DFT results

With ωB97M-V/C-PCM//B3LYP-D4, we obtain for Ge-H hydrolysis of Ge(GeH3)3-H by H2O (Ge cluster model, aqueous) (direct mechanism in pure water, no adduct, 3 extra explicit H2O) (remark: this method missed its lab check; ωB97M-V's barriers for Ge and SiGe are far above those from measured etch rates) an effective activation Gibbs energy at 25 °C (maximum rise above the lowest preceding minimum, reactants included) of 211.3 kJ mol⁻¹ and a common logarithm of the transition-state theory (TST) rate per bond per second in pure water at 25 °C of -24.2.
Calculations on aqueous-phase rupture of the Hf–O linkage in Hf(OH)3-OHf(OH)3, a cluster mimicking HfO2, by HF2⁻ in the presence of NH4⁺ (extra explicit H2O: 3, etchant: 1 M and pre-associated, path: alternative to the lowest found, first step: metal binds the incoming group) with PBE0-D3(BJ)/SMD//B3LYP-D4 (remark: this method missed its lab check; the metal has fewer neighbors than in many solids, so may react far more easily than its film; the metal may hold too few waters; ωB97M-V's barriers on metals are below measured ones; forms with a further bridge, which can be much lower, were left out) yield an effective activation Gibbs energy at 25 °C (maximum rise above the lowest preceding minimum, reactants included) of 74.9 kJ mol⁻¹.
Calculations on Si-Ge scission by HF with HOAc (aqueous, SiGe modeled as the cluster SiH2(GeH3)-GeH3) (associative mechanism, 3 additional explicit waters, preformed etchant complex at 1 mol/L) with LC-ωPBE-D3(BJ)/SMD//B3LYP-D4 (remark: this method missed its lab check; ωB97M-V's barriers for Ge and SiGe are far above those from measured etch rates) yield an effective activation Gibbs energy at 25 °C (maximum rise above the lowest preceding minimum, reactants included) of 111.2 kJ mol⁻¹ and a log10 of the pseudo-first-order Eyring rate constant per bond in s⁻¹ at 25 °C and 1 mol/L preassociated etchant of -6.7.
Calculations on In–O bond cleavage in In(OH)2(H2O)-OIn(OH)2(H2O) (a cluster model of In2O3) by Cl⁻ in aqueous solution (3 additional explicit H₂O, etchant at 1 mol L⁻¹, path starting with binding of the new group at the metal center) with ωB97M-V/C-PCM//B3LYP-D4 (remark: this method missed its lab check; the metal has fewer neighbors than in many solids, so may react far more easily than its film; the metal may hold too few waters; ωB97M-V's barriers on metals are below measured ones; forms with a further bridge, which can be much lower, were left out) yield an effective activation Gibbs energy at 25 °C (maximum rise above the lowest preceding minimum, reactants included) of 55.6 kJ mol⁻¹ and a common logarithm of the transition-state theory (TST) rate per bond per second in 1 molar etchant at 25 °C of 3.1.
Calculations on the aqueous cleavage of the Si-N bond of SiF3-NHSiH3 (a cluster model of silicon nitride) by NH2OH (by its O) (3 further explicit waters, etchant at 1 mol/L, associative path) with r²SCAN-D4/SMD//B3LYP-D4 (remark: this method missed its lab check; another path, with a much lower barrier, may be taken instead; ωB97M-V's Si-N barriers are far below those from measured etch rates) yield an effective activation Gibbs energy at 25 °C (maximum rise above the lowest preceding minimum, reactants included) of 38.8 kJ mol⁻¹ and a common logarithm of the transition-state theory (TST) rate per bond per second in 1 molar etchant at 25 °C of 6.0.
Calculations on the aqueous cleavage of the Ga-P bond of Ga(OH)2(H2O)-PH2 (a cluster model of GaP) by OH⁻ (6 further explicit waters, etchant at 1 mol/L, hydrolysis) with ωB97M-V/SMD//B3LYP-D4 (remark: this method missed its lab check; the metal has fewer neighbors than in many solids, so may react far more easily than its film; the metal may hold too few waters; ωB97M-V's barriers on metals are below measured ones) yield an effective activation Gibbs energy at 25 °C (maximum rise above the lowest preceding minimum, reactants included) of 83.7 kJ mol⁻¹ and a common logarithm of the transition-state theory (TST) rate per bond per second in 1 molar etchant at 25 °C of -1.9.
With r²SCAN-D4/SMD//B3LYP-D4, we obtain for the aqueous cleavage of the P-O bond of [PH(O)2-OPH(O)2]²⁻ by water (associative reaction in pure water with 3 more waters included explicitly) (remark: this method missed its lab check; continuum solvation is poor at so high a charge) an effective activation Gibbs energy at 25 °C (maximum rise above the lowest preceding minimum, reactants included) of 124.2 kJ mol⁻¹ and a common logarithm of the transition-state theory (TST) rate per bond per second in pure water at 25 °C of -9.0.
With ωB97M-V/C-PCM//B3LYP-D4, we obtain for the aqueous cleavage of the Si-Si bond of SiH3-SiH3 (a cluster model of silicon) by H2F3⁻ (3 further explicit waters, etchant at 1 mol/L, associative path) (remark: this method missed its lab check) an effective activation Gibbs energy at 25 °C (maximum rise above the lowest preceding minimum, reactants included) of 98.6 kJ mol⁻¹ and a common logarithm of the transition-state theory (TST) rate per bond per second in 1 molar etchant at 25 °C of -4.5.
With LC-ωPBE-D3(BJ)/SMD//B3LYP-D4, we obtain for the aqueous Si(OSiH3)2(OH)-OSiH3 + HF reaction (Si–O cleavage, SiO2 cluster model) (associative pathway, 3 additional explicit waters, etchant concentration 1 mol/L) (remark: this method missed its lab check) an effective activation Gibbs energy at 25 °C (maximum rise above the lowest preceding minimum, reactants included) of 62.5 kJ mol⁻¹ and a common logarithm of the transition-state theory (TST) rate per bond per second in 1 molar etchant at 25 °C of 1.9.
With r²SCAN-D4/SMD//B3LYP-D4, we obtain for the aqueous cleavage of the Sn-O bond of Sn(OH)3-OZn(OH)(H2O)2 (a cluster model of an oxide of In, Ga, Zn or Sn, such as IGZO or ITO) by OH⁻ (hydrolysis reaction, 3 additional explicit waters, etchant concentration 1 mol/L) (remark: this method missed its lab check; the metal has fewer neighbors than in many solids, so may react far more easily than its film; the metal may hold too few waters; ωB97M-V's barriers on metals are below measured ones; forms with a further bridge, which can be much lower, were left out) an effective activation Gibbs energy at 25 °C (maximum rise above the lowest preceding minimum, reactants included) of 56.1 kJ mol⁻¹ and a common logarithm of the transition-state theory (TST) rate per bond per second in 1 molar etchant at 25 °C of 3.0.
Calculations on Si-O scission by HF with HOAc (aqueous, SiO2 modeled as the cluster Si(OSiH3)2F-OSiH3) (associative mechanism, 3 additional explicit waters, preformed etchant complex at 1 mol/L) with r²SCAN-D4/SMD//B3LYP-D4 (remark: this method missed its lab check) yield an effective activation Gibbs energy at 25 °C (maximum rise above the lowest preceding minimum, reactants included) of 42.1 kJ mol⁻¹ and a log10 of the pseudo-first-order Eyring rate constant per bond in s⁻¹ at 25 °C and 1 mol/L preassociated etchant of 5.4.
With LC-ωPBE-D3(BJ)/SMD//B3LYP-D4, we obtain for the Ge–H oxidation reaction between GeH3-H and H2O2 in water (extra explicit H2O: 3, etchant: 1 mol/L, mechanism: one-step oxidation) (remark: this method missed its lab check; B3LYP-D4 and ωB97M-V disagree, so the saddle may be misplaced; ωB97M-V's barriers for Ge and SiGe are far above those from measured etch rates) an effective activation Gibbs energy at 25 °C (maximum rise above the lowest preceding minimum, reactants included) of 194.5 kJ mol⁻¹ and a common logarithm of the transition-state theory (TST) rate per bond per second in 1 molar etchant at 25 °C of -21.3.
With r²SCAN-D4/SMD//B3LYP-D4, we obtain for the aqueous reaction between HF and SiF3-CH2SiH3 (a cluster analogue of SiC or SiCO) that breaks the Si–C linkage (associative pathway, 3 additional explicit waters, etchant concentration 1 mol/L) (remark: this method missed its lab check) an effective activation Gibbs energy at 25 °C (maximum rise above the lowest preceding minimum, reactants included) of 126.0 kJ mol⁻¹ and a common logarithm of the transition-state theory (TST) rate per bond per second in 1 molar etchant at 25 °C of -9.3.
Calculations on the aqueous cleavage of the Ge-Si bond of Ge(GeH3)(SiH3)(OH)-SiH3 (a cluster model of SiGe) by F⁻ (3 further explicit waters, etchant at 1 mol/L, direct path with no adduct) with ωB97M-V/C-PCM//B3LYP-D4 (remark: this method missed its lab check; rough, as its top isn't a saddle; ωB97M-V's barriers for Ge and SiGe are far above those from measured etch rates) yield an effective activation Gibbs energy at 25 °C (maximum rise above the lowest preceding minimum, reactants included) of 138.4 kJ mol⁻¹ and a common logarithm of the transition-state theory (TST) rate per bond per second in 1 molar etchant at 25 °C of -11.5.
Calculations on the aqueous cleavage of the Si-O bond of SiH2(OSiH3)-OSiH3 (a cluster model of hydrogen silsesquioxane) by water (3 further explicit waters, in pure water, associative path) with PBE0-D3(BJ)/SMD//B3LYP-D4 (remark: this method missed its lab check) yield an effective activation Gibbs energy at 25 °C (maximum rise above the lowest preceding minimum, reactants included) of 69.0 kJ mol⁻¹ and a common logarithm of the transition-state theory (TST) rate per bond per second in pure water at 25 °C of 0.7.
Calculations on Ga–N bond cleavage in Ga(OH)2(H2O)-NHGa(OH)2(H2O) (a cluster model of GaN) by Cl⁻ in aqueous solution (3 added explicit waters, c(etchant) = 1 mol/L, direct no-adduct path instead of the lowest path located) with ωB97M-V/SMD//B3LYP-D4 (remark: this method missed its lab check; the metal has fewer neighbors than in many solids, so may react far more easily than its film; the metal may hold too few waters; ωB97M-V's barriers on metals are below measured ones; forms with a further bridge, which can be much lower, were left out) yield an effective activation Gibbs energy at 25 °C (maximum rise above the lowest preceding minimum, reactants included) of 54.0 kJ mol⁻¹.
Calculations on Ga-As cleavage by aqueous acetic acid in a Ga(OH)2(H2O)-AsH2 cluster representing GaAs (3 additional explicit H₂O, etchant at 1 mol L⁻¹, path starting with binding of the new group at the metal center) with PBE0-D3(BJ)/SMD//B3LYP-D4 (remark: this method missed its lab check; a lower path may exist; the metal has fewer neighbors than in many solids, so may react far more easily than its film; the metal may hold too few waters; ωB97M-V's barriers on metals are below measured ones) yield an effective activation Gibbs energy at 25 °C (maximum rise above the lowest preceding minimum, reactants included) of 85.9 kJ mol⁻¹ and a common logarithm of the transition-state theory (TST) rate per bond per second in 1 molar etchant at 25 °C of -2.2.
With PBE0-D3(BJ)/SMD//B3LYP-D4, we obtain for the cleavage of the B–O bond in the borosilicate glass model cluster B(OH)2-OSi(OH)3 by aqueous HCl (associative mechanism, 3 additional explicit waters, preformed etchant complex at 1 mol/L) (remark: this method missed its lab check) an effective activation Gibbs energy at 25 °C (maximum rise above the lowest preceding minimum, reactants included) of 95.5 kJ mol⁻¹ and a log10 of the pseudo-first-order Eyring rate constant per bond in s⁻¹ at 25 °C and 1 mol/L preassociated etchant of -3.9.
Calculations on the aqueous cleavage of the Si-N bond of Si(NHSiH3)2F-NHSiH3 (a cluster model of silicon nitride) by HF with H3O⁺ (3 further explicit waters, etchant at 1 mol/L, its parts already together, associative path) with r²SCAN-D4/SMD//B3LYP-D4 (remark: this method missed its lab check; ωB97M-V's Si-N barriers are far below those from measured etch rates) yield an effective activation Gibbs energy at 25 °C (maximum rise above the lowest preceding minimum, reactants included) of 35.6 kJ mol⁻¹ and a log10 of the pseudo-first-order Eyring rate constant per bond in s⁻¹ at 25 °C and 1 mol/L preassociated etchant of 6.6.
With ωB97M-V/C-PCM//B3LYP-D4, we obtain for aqueous-phase silicon–nitrogen bond hydrolysis assisted by H3PO4 in silicon nitride modeled as the Si(NH2)(OH)2-N(SiH3)2 cluster (associative pathway, 3 additional explicit waters, etchant concentration 1 mol/L) (remark: this method missed its lab check; ωB97M-V's Si-N barriers are far below those from measured etch rates) an effective activation Gibbs energy at 25 °C (maximum rise above the lowest preceding minimum, reactants included) of 31.4 kJ mol⁻¹ and a common logarithm of the transition-state theory (TST) rate per bond per second in 1 molar etchant at 25 °C of 7.3.
With ωB97M-V/SMD//B3LYP-D4, we obtain for the wet-chemical oxidation of the In-P bond in InP (In(OH)2(H2O)-PH2 cluster) by aqueous H2O2 containing H3O⁺ (nonconcerted oxidation, 3 additional explicit H₂O, 1 M preformed etchant complex) (remark: this method missed its lab check; probably too high, as this functional overestimates saddles with a long O-O bond; the metal has fewer neighbors than in many solids, so may react far more easily than its film; the metal may hold too few waters; ωB97M-V's barriers on metals are below measured ones) a ΔG‡ at 25 °C (maximum rise in G from the reactants or any prior on- or off-path minimum) of 116.5 kJ mol⁻¹ and a log10 of the pseudo-first-order Eyring rate constant per bond in s⁻¹ at 25 °C and 1 mol/L preassociated etchant of -7.6.
With r²SCAN-D4/SMD//B3LYP-D4, we obtain for the aqueous cleavage of the Si-O bond of SiH-O at a corner of the cage Si4O6, whose other corners bear H (a cluster model of hydrogen silsesquioxane) by HF (3 further explicit waters, etchant at 1 mol/L, associative path) (remark: this method missed its lab check) an effective activation Gibbs energy at 25 °C (maximum rise above the lowest preceding minimum, reactants included) of 35.1 kJ mol⁻¹ and a common logarithm of the transition-state theory (TST) rate per bond per second in 1 molar etchant at 25 °C of 6.6.
Calculations on Si–C bond cleavage in the SiC or SiCO cluster model Si(OH)2F-CH2SiH3 by F⁻ in aqueous solution (associative pathway, 3 additional explicit waters, etchant concentration 1 mol/L) with r²SCAN-D4/SMD//B3LYP-D4 (remark: this method missed its lab check) yield an effective activation Gibbs energy at 25 °C (maximum rise above the lowest preceding minimum, reactants included) of 130.6 kJ mol⁻¹ and a common logarithm of the transition-state theory (TST) rate per bond per second in 1 molar etchant at 25 °C of -10.1.
Calculations on the aqueous Si(CH3)2(NH2)-NHSiH3 + HF reaction (Si–N cleavage, SiCN cluster model) (associative pathway, 3 additional explicit waters, etchant concentration 1 mol/L) with ωB97M-V/SMD//B3LYP-D4 (remark: this method missed its lab check; probably overstates the barrier, as another protonated group would leave first; ωB97M-V's Si-N barriers are far below those from measured etch rates) yield an effective activation Gibbs energy at 25 °C (maximum rise above the lowest preceding minimum, reactants included) of 58.9 kJ mol⁻¹, a common logarithm of the transition-state theory (TST) rate per bond per second in 1 molar etchant at 25 °C of 2.5 and a per-bond log_10(k_TST/L mol⁻¹ s⁻¹) at 25 °C in the dilute limit of 7.4.
Calculations on H2PO4⁻-mediated Si–O bond scission in the SiO2 model cluster Si(OSiH3)(OH)2-OSiH3 in water (associative pathway, 3 additional explicit waters, etchant concentration 1 mol/L) with ωB97M-V/SMD//B3LYP-D4 (remark: this method missed its lab check) yield an effective activation Gibbs energy at 25 °C (maximum rise above the lowest preceding minimum, reactants included) of 56.0 kJ mol⁻¹, a common logarithm of the transition-state theory (TST) rate per bond per second in 1 molar etchant at 25 °C of 3.0 and a per-bond log_10(k_TST/L mol⁻¹ s⁻¹) at 25 °C in the dilute limit of 3.0.
With PBE0-D3(BJ)/SMD//B3LYP-D4, we obtain for aqueous-phase germanium–oxygen bond cleavage by H3PO4 in germanium modeled as the GeH(GeH3)2–OH cluster (3 added explicit waters, c(etchant) = 1 mol/L, direct no-adduct path instead of the lowest path located) (remark: this method missed its lab check; rough, as a constrained structure stands in for a saddle) an effective activation Gibbs energy at 25 °C (maximum rise above the lowest preceding minimum, reactants included) of 56.9 kJ mol⁻¹.
Calculations on the aqueous cleavage of the Si-N bond of Si(OH)3-NHCH3 (a cluster model of SiCN) by acid hydrolysis with H3O⁺ (3 further explicit waters, etchant at 1 mol/L, an alternative to the lowest path found, associative path) with LC-ωPBE-D3(BJ)/SMD//B3LYP-D4 (remark: this method missed its lab check; ωB97M-V's Si-N barriers are far below those from measured etch rates) yield an effective activation Gibbs energy at 25 °C (maximum rise above the lowest preceding minimum, reactants included) of 40.2 kJ mol⁻¹.
With ωB97M-V/C-PCM//B3LYP-D4, we obtain for Si-N hydrolysis in Si(NH2)3-N(SiH3)2 (SiN cluster model, aqueous, ethylenediamine-assisted) (1 M etchant, 3 more waters treated explicitly, associative channel, distinct from the lowest-lying path found) (remark: this method missed its lab check; ωB97M-V's Si-N barriers are far below those from measured etch rates) an effective activation Gibbs energy at 25 °C (maximum rise above the lowest preceding minimum, reactants included) of 91.5 kJ mol⁻¹.
With LC-ωPBE-D3(BJ)/SMD//B3LYP-D4, we obtain for the aqueous reaction Si(OH)3-CH3 + H2O (Si–C cleavage, low-k organosilicate cluster model) (associative reaction in pure water with 3 more waters included explicitly) (remark: this method missed its lab check) an effective activation Gibbs energy at 25 °C (maximum rise above the lowest preceding minimum, reactants included) of 207.9 kJ mol⁻¹ and a common logarithm of the transition-state theory (TST) rate per bond per second in pure water at 25 °C of -23.6.
Calculations on Si-Si bond cleavage in Si(OH)3-SiH3 (a cluster model of silicon) by H3PO4 in aqueous solution (associative pathway, 3 additional explicit waters, etchant concentration 1 mol/L) with ωB97M-V/C-PCM//B3LYP-D4 (remark: this method missed its lab check) yield an effective activation Gibbs energy at 25 °C (maximum rise above the lowest preceding minimum, reactants included) of 101.4 kJ mol⁻¹ and a common logarithm of the transition-state theory (TST) rate per bond per second in 1 molar etchant at 25 °C of -5.0.
With PBE0-D3(BJ)/SMD//B3LYP-D4, we obtain for the splitting of the Si–Si linkage in Si(OH)3-SiH3 (a molecular model of silicon) by the combined action of HF and H3O⁺ in water (associative mechanism, 3 additional explicit waters, preformed etchant complex at 1 mol/L) (remark: this method missed its lab check) an effective activation Gibbs energy at 25 °C (maximum rise above the lowest preceding minimum, reactants included) of 100.4 kJ mol⁻¹ and a log10 of the pseudo-first-order Eyring rate constant per bond in s⁻¹ at 25 °C and 1 mol/L preassociated etchant of -4.8.
With r²SCAN-D4/SMD//B3LYP-D4, we obtain for the aqueous cleavage of the Si-H bond of Si(OSiH3)3-H (a cluster model of silicon's native oxide) by HF with HCl (associative mechanism, 3 additional explicit waters, preformed etchant complex at 1 mol/L) (remark: this method missed its lab check) an effective activation Gibbs energy at 25 °C (maximum rise above the lowest preceding minimum, reactants included) of 90.7 kJ mol⁻¹ and a log10 of the pseudo-first-order Eyring rate constant per bond in s⁻¹ at 25 °C and 1 mol/L preassociated etchant of -3.1.